First-principles data

formula, space group, case, theory, result
MgV2O4, I41/a, "double counting: following, bands: r2scan, kelvin: 600, wavelength: 633", "r²SCAN+DMFT at 600 K with a U on the anions, paramagnetic, at long wavelengths", n(ω→0) from DMFT 1.92
CsSi8H, P21/m, -, hybrid DFT (HSE06), theoretical min. direct gap 1.25 eV
BeCO3, P4_122, -, DFT (r2SCAN), magnetic moment 0.00 μB/atom
HgOs5Ti4Hf2, P4/mmm, -, "phonons alone in r²SCAN, at 300 K", electron mean free path λ at 300 K (r2SCAN) 13.1 nm
GeSeS, Cc, -, "r²SCAN with the gap of HSE06, with independent particles", thin-film extinction coefficient (k) at λ = 193 nm 1.65; n_film(193 nm) 2.42
WInScBaO6, F-43m, -, hybrid DFT (HSE06), theoretical E_gap 1.33 eV
WHfCs2B2O9, P2_12_12_1, -, DFT (r2SCAN), shear modulus of elasticity 23 GPa; modulus of elasticity in tension 55 GPa
Ca3InN, Pm-3m, -, "phonons alone in r²SCAN, at 300 K", electron mean free path λ at 300 K (r2SCAN) 6.4 nm
Re2TaTi, R-3m, -, "r²SCAN, with independent particles", thin-film extinction coefficient (k) at λ = 365 nm 2.72; n_film(365 nm) 4.09
CrTiO3, R3c, -, DFT (r2SCAN), "max. atomic moment 2.20 μB; magnetisation μ0M 0.47 T; magnitude of the spin polarisation of the Fermi-level density of states 100 %; lowest energy among non-FM spin configurations, referenced to FM 67.4 meV per magnetic atom"
Na3Cu3SeS2, Cmcm, -, "an independent-particle absorption spectrum (r²SCAN+rVV10, shifted to HSE06's gap)", theoretical offset of the absorption edge above Eg 0.01 eV; birefringence at 589 nm 0.513; refractive index at 589 nm 2.58
BaHfS3, P63/mmc, (10-10) surface, DFT (r2SCAN), IP 5.26 eV
GaGeSe, R-3m, -, hybrid DFT (HSE06), theoretical E_gap 1.06 eV
RbB4N4, P-3m1, -, r²SCAN+rVV10, magnetic moment 0.00 μB/atom
FeCo2Si6, P-3m1, (10-11) surface, DFT (r2SCAN), work function Φ 5.14 eV
(01-12) SnPrNaS3 surface, P3m1, -, r²SCAN+rVV10, E_surf 0.49 J/m^2